{"formula": "PaBO4", "sg": "I4_1/amd, no. 141", "case": "temperature: 300", "xc": "Boltzmann equation in the hybrid HSE06", "mean lattice thermal conductivity at 300 K by the Boltzmann equation in HSE06 [W/(m K)]": 12.20, "lattice thermal conductivity in HSE06 at 300 K in the worst direction [W/(m K)]": 10.7, "ratio of the best direction's lattice thermal conductivity to the worst's at 300 K by the Boltzmann equation in HSE06": 1.41, "mean width of the phonons, as a share of their frequency, at 300 K by the Boltzmann equation in HSE06 [%]": 1.16, "share of the lattice thermal conductivity that is tunnelling between modes at 300 K by the Boltzmann equation in HSE06 [%]": 2.99}
{"formula": "V11ReSi4", "sg": "P-4m2, no. 115", "xc": "r²SCAN", "volume [Å³ per atom]": 12.8}
{"formula": "Na2InIrS4", "sg": "P4_122, no. 91", "xc": "r²SCAN", "bulk modulus [GPa]": 68}
{"formula": "RbAu", "sg": "Fm-3m, no. 225", "xc": "r²SCAN", "shear modulus [GPa]": 5, "Young's modulus [GPa]": 13}